Simulation summary

rhombohedral perovskite AlBiO3, -2% biaxial strain in the (0001) plane / DFT (PBEsol) (remark: doubtful) / energy relative to the unstrained cell 11.91 meV/atom
Al2CuNi (P4/mmm), -2% biaxial strain in the (001) plane / MACE-MPA-0 (machine-learned potential) / energy relative to the unstrained cell 2.523 meV/atom / mean in-plane stress, positive in tension -1.608 GPa
In8N5P3 (P3m1), +3% biaxial strain in the (0001) plane / PET-OMat-S+D3(BJ) (machine-learned potential) / energy relative to the unstrained cell 14.60 meV/atom / mean in-plane stress, positive in tension 3.889 GPa
CrF6FeNa2 (C2/m), -2% biaxial strain in the (001) plane / CHGNet 0.3.0 (machine-learned potential) / energy relative to the unstrained cell 2.488 meV/atom / mean in-plane stress, positive in tension -1.680 GPa